SrAgBiSe$_{3}$ (P2$_{1}$/m), neutral selenium vacancy (next to 1 Ag, 2 Bi and 3 Sr), 24-site supercell, all Δμ = 0 relative to the elemental phases by r2SCAN meta-GGA → defect formation enthalpy ΔH$_{f}$ 2.1 eV
ZnMoN$_{2}$ (P6$_{3}$mc), neutral zinc on the molybdenum site, 32-site supercell, all Δμ = 0 relative to the elemental phases by HSE06 hybrid DFT (remark: doubtful: it includes the strain energy of another functional's geometry) → defect formation enthalpy ΔH$_{f}$ 6.3 eV
Hf$_{5}$Te$_{8}$ (C2/m), neutral interstitial boron atom, 26-site supercell, μ_Hf at the Hf-rich limit by HSE06 hybrid DFT (remark: doubtful: it includes the strain energy of another functional's geometry) → defect formation enthalpy ΔH$_{f}$ 2.2 eV
Co$_{8}$Pt (I4/mmm), neutral interstitial hydrogen atom, 27-site supercell, μ_Pt at the Pt-rich limit by SevenNet-l3i5 (machine-learned potential) → defect formation enthalpy ΔH$_{f}$ 0.3 eV
Ba4PtAg2 (P-1), neutral Ba vacancy (next to 3 Ag and 2 Pt), 35-atom cell, from the pure elements by HSE06 hybrid DFT (remark: doubtful: it includes the strain energy of another functional's geometry) → defect formation enthalpy ΔH$_{f}$ 2.1 eV
SnSi$_{3}$C$_{2}$Ge$_{2}$ (C2), neutral germanium vacancy, 32-site supercell, all Δμ = 0 relative to the elemental phases by optB88-vdW (remark: doubtful: it includes the strain energy of another functional's geometry) → defect formation enthalpy ΔH$_{f}$ 1.8 eV
Ba$_{2}$TiRuO$_{6}$ (Fm$\bar{3}$m), neutral ruthenium on the titanium site, 40-site supercell, all Δμ = 0 relative to the elemental phases by r2SCAN meta-GGA → defect formation enthalpy ΔH$_{f}$ 7.3 eV
TiMoSe3Te (P3m1), neutral Te-on-Ti antisite, 24-atom cell, from the pure elements by r2SCAN meta-GGA (remark: doubtful: it includes the strain energy of another functional's geometry) → defect formation enthalpy ΔH$_{f}$ 4.9 eV
Ta$_{5}$BGe$_{3}$ (P6$_{3}$/mcm), neutral interstitial carbon atom, 36-site supercell, all Δμ = 0 relative to the elemental phases by BEEF-vdW (remark: doubtful: it includes the strain energy of another functional's geometry) → defect formation enthalpy ΔH$_{f}$ 2.8 eV
Ba$_{3}$Mg$_{2}$Zn (P4/mmm), neutral barium on the magnesium site, 24-site supercell, all Δμ = 0 relative to the elemental phases by DFT-LDA (remark: doubtful: it includes the strain energy of another functional's geometry) → defect formation enthalpy ΔH$_{f}$ 0.1 eV
HfNi$_{4}$Al$_{3}$ (R$\bar{3}$m), neutral nickel vacancy (next to 5 Al, 3 Hf and 6 Ni), 32-site supercell, all Δμ = 0 relative to the elemental phases by DFT (PBEsol) → defect formation enthalpy ΔH$_{f}$ 1.1 eV
Ba$_{2}$Pd$_{3}$AgSb$_{4}$ (P$\bar{4}$m2), neutral interstitial hydrogen atom, 30-site supercell, all Δμ = 0 relative to the elemental phases by PET-MAD-S 1.6 (machine-learned potential) → defect formation enthalpy ΔH$_{f}$ 0.3 eV
YLu$_{2}$ScO$_{6}$ (R3), neutral lutetium vacancy (site 2 of 2), 30-site supercell, all Δμ = 0 relative to the elemental phases by DFT (PBEsol) → defect formation enthalpy ΔH$_{f}$ 13.3 eV
Ta$_{3}$Pd (Pm$\bar{3}$n), neutral interstitial carbon atom, 32-site supercell, μ_Pd at the Pd-rich limit by r2SCAN-L (remark: doubtful: it includes the strain energy of another functional's geometry) → defect formation enthalpy ΔH$_{f}$ 1.4 eV
ThPtAl (P31m), neutral Th vacancy, 54-atom cell, from the pure elements by DFT (PBEsol) (remark: doubtful) → defect formation enthalpy ΔH$_{f}$ 3.4 eV
W$_{2}$Ru$_{3}$Ir$_{3}$ (P$\bar{6}$m2), neutral tungsten on the ruthenium site, 24-site supercell, all Δμ = 0 relative to the elemental phases by mBEEF (remark: doubtful: it includes the strain energy of another functional's geometry) → defect formation enthalpy ΔH$_{f}$ 0.7 eV
ScCo2 (Fd-3m), neutral Sc vacancy, 24-atom cell, Sc-rich by HSE06 hybrid DFT (remark: doubtful: it includes the strain energy of another functional's geometry) → defect formation enthalpy ΔH$_{f}$ 0.2 eV
Cu2HgBr3I (P1), neutral Cu vacancy (site 1 of 2), 35-atom cell, from the pure elements by HSE06 hybrid DFT (remark: doubtful: it includes the strain energy of another functional's geometry) → defect formation enthalpy ΔH$_{f}$ 1.2 eV
Cs$_{2}$LuAgCl$_{6}$ (Fm$\bar{3}$m), neutral silver vacancy, 40-site supercell, all Δμ = 0 relative to the elemental phases by DFT (PBEsol) (remark: doubtful) → defect formation enthalpy ΔH$_{f}$ 1.0 eV
Ru$_{3}$CuAl$_{6}$ (Amm2), neutral aluminum vacancy (site 2 of 6), 30-site supercell, all Δμ = 0 relative to the elemental phases by r2SCAN+rVV10 → defect formation enthalpy ΔH$_{f}$ 1.7 eV
Sr$_{2}$TiRuO$_{6}$ (Fm$\bar{3}$m), neutral strontium vacancy, 40-site supercell, all Δμ = 0 relative to the elemental phases by r2SCAN meta-GGA → defect formation enthalpy ΔH$_{f}$ 6.4 eV
TiCrC (R3m), neutral carbon vacancy, 36-site supercell, all Δμ = 0 relative to the elemental phases by DFT (PBEsol) → defect formation enthalpy ΔH$_{f}$ 2.1 eV
C14 Laves phase KNa$_{2}$, neutral sodium on the potassium site, 36-site supercell, μ_K at the K-rich limit by PET-MAD-S 1.6 (machine-learned potential) → defect formation enthalpy ΔH$_{f}$ 0.2 eV
Li$_{2}$MgMnF$_{6}$ (R3), neutral manganese on the magnesium site, 40-site supercell, all Δμ = 0 relative to the elemental phases by r2SCAN meta-GGA → defect formation enthalpy ΔH$_{f}$ 2.9 eV